First-principles data

formula  symmetry  system  method  remark  result
amorphous SiO2 surface bearing 4.1 OH groups per nm²  -  reaction [C4H11O2Si]* + Ru(tmm)(CO)3 → [C4H11O2Si]Ru(tmm)(CO)2* + CO (Ru(tmm)(CO)3 = tricarbonyl(trimethylenemethane)ruthenium) at a full inhibitor layer of butyltrihydroxysilane (bound by Si(nBu)(OH)3 + H* → SiC4H11O2* + H2O; 2.8 per nm²), less one molecule per cell,, 1.45 nm² cell, gas at 10 Pa  transition-state theory on ωB97M-V//r2SCAN+rVV10  not checked against measurements; from a constrained structure, not a true saddle; one patch of a glass that a learned potential made; the slab has a lower form; with estimated vibrations  log k (base 10, k in s⁻¹) for the surface reaction from the adsorbed state at 250 °C -5.4
amorphous mixed oxide of indium, gallium and zinc in the atomic proportions 4:2:3  -  O atom (bonded to 4 In at 2.11 to 2.29 Å), defect-free, quenched sample 5  r2SCAN with semicore states  such values missed their lab check; a learned potential made the glass  ¹⁷O C_Q -2.16 MHz
Os2Al3  I4/mmm  0.2 at.% excess Os  r2SCAN + transition-state theory with r2SCAN vibrations  this method missed its lab check on diffusion in compounds; a lower path may exist; uses lower magnetic states in which it wasn't relaxed  activation energy for net-transport (non-tracer) diffusion of whole formula units along the c axis at 300 °C 4.65 eV; log10 Dc of whole formula units (Dc in cm²/s, net transport along c, not tracer) at 100 °C -64.4; log10 Dc of whole formula units (Dc in cm²/s, net transport along c, not tracer) at 300 °C -42.5; log10 Dc of whole formula units (Dc in cm²/s, net transport along c, not tracer) at 400 °C -36.4; pre-exponential term of the formula-unit diffusion coefficient for net transport in the c direction (not a tracer diffusivity) 0.02 cm²/s; pressure-derived activation volume Va of the formula-unit mass-transport diffusivity (non-tracer), along [001] 1.07 atomic volumes
H2O adsorbed on bare TiN(100)  -  coverage 0.86 per nm², intact  r2SCAN+rVV10  -  distortion energy of the surface on adsorption 0.04 eV; adsorbate distortion energy 0.00 eV; adsorbate-slab interaction energy, excluding deformation energies -0.76 eV; adsorption energy contribution from nonlocal vdW correlation -0.13 eV; change in zero-point energy upon adsorption 0.08 eV; top harmonic vibrational wavenumber of the adsorbate 3760 cm-1
ordered Hf0.5Zr0.5O2  P2_1  C_Zr, an ordered alloy  r2SCAN with HSE06 band edges + a polaron self-interaction correction  such peaks were too low in GaN  free-to-bound emission peak (radiative electron capture, initial q = +1) 3.55 eV
beta-trisilicon tetranitride  P6_3/m  O_i-Al_Si associate, charge +1, spin 1, about C1 symmetry, nucleus: Si with 4 N at 1.71 to 1.78 Å, 1.78 Å from the atom with the most spin  HSE06  the isotropic part lacks core polarization  isotropic HFCC of ²⁹Si 11.8 MHz; ²⁹Si dipolar hyperfine coupling T (A∥ = a_iso + 2T) -0.19 MHz
amorphous In-Zn-O with In:Zn = 5:1  -  Zn atom (neighbours O at 1.88, 1.98, 1.98 and 2.05 Å; H at 1.75 Å; nearest metal In at 2.91 Å; 1.75 Å from the defect) at interstitial H (charge 0; as H on metal; nearest metals Zn at 1.7 Å, In at 2.1 Å, In at 3.0 Å, In at 3.1 Å and In at 3.2 Å)  LAK on r2SCAN geometries  a learned potential made the glass; the structure isn't a minimum in HSE06; the isotropic part lacks core polarization; this form is never the stable one in HSE06  A_iso(⁶⁷Zn) -71.1 MHz; ⁶⁷Zn hyperfine principal value (smallest in magnitude) -55.8 MHz; ⁶⁷Zn HFC tensor principal value of intermediate magnitude -63.6 MHz; largest-magnitude principal component of the zinc-67 hyperfine interaction -94.0 MHz
GeSi3  P-4m2  H on Ge's site, an ordered alloy  DD-RSH-CAM  may be too deep; this method missed its lab check on levels  emission bandwidth at 300 K for hole capture by a center of charge -1 0.27 eV
atomic S adsorbed on Ir(111), with a quarter layer of O in fcc hollows (2×2)  -  coverage 0.98 per nm²  r2SCAN+rVV10  -  distortion energy of the surface on adsorption 0.29 eV; adsorbate-slab interaction energy, excluding deformation energies -5.29 eV; adsorption energy contribution from nonlocal vdW correlation -0.24 eV; change in zero-point energy upon adsorption 0.06 eV; top harmonic vibrational wavenumber of the adsorbate 392 cm-1
the gas-phase oxidative addition MoCp2 + HI → MoHCp2I  -  -  r2SCAN-D4//ωB97X-D3(BJ)  the same calculation in ωB97M-V missed its lab check on transition metals' reaction enthalpies  heat of reaction ΔH at 298 K -193.5 kJ mol⁻¹
InGaZnO4 in the amorphous state  -  Zn atom (bonded to 4 O; 2.63 Å from the defect) at interstitial H (charge -1; as H on metal; nearest metals In at 1.9 Å, Ga at 2.0 Å, Zn at 2.6 Å, Ga at 3.1 Å and Zn at 3.4 Å)  HSE06 on r2SCAN geometries  such values missed their lab check; a learned potential made the glass; usually not the lowest form at this charge  zinc-67 quadrupolar coupling C_Q 17.9 MHz
gaseous Cu(OAc)  -  name: (acetato)copper  ωB97M-V//ωB97X-D3(BJ)  not checked against measurements  vertical first electron affinity 0.74 eV; adiabatic electron affinity (anion optimises to a rearranged structure) 1.02 eV; vertical detachment energy of the rearranged negative ion 1.86 eV